DFT results

With DFT (LDA), we obtain for trigonal ScGe2SbS5 (P3m1) a calculated smallest direct gap of 0.860 eV.